DFT results

clean Si(001)-2×1, strained by +3.0% in its plane, reaction GeH4(g) → GeH3* + H* (dissociative adsorption) at the two atoms of one dimer (bare Si and bare Si), 2.51 nm² cell; transition-state theory on HSE06-D3(BJ)//r²SCAN+rVV10 (remark: r2SCAN+rVV10 missed its lab check on barriers); log10 of the rate of crossing the barrier in s⁻¹ (from the gas at 1 Torr, per free site, 400 °C): 4.2; log10 of the rate of crossing the barrier in s⁻¹ (from the gas at 1 Torr, per free site, 600 °C): 4.0; log10 of the rate of crossing the barrier in s⁻¹ (from the gas at 1 Torr, per free site, 800 °C): 3.8; log10 of the rate of crossing the barrier in s⁻¹ (from the gas at 1 Torr, per free site, 1000 °C): 3.8; log10 of the rate constant of crossing the barrier in s⁻¹ (from the adsorbed state, 400 °C): 9.9; log10 of the rate constant of crossing the barrier in s⁻¹ (from the adsorbed state, 600 °C): 10.5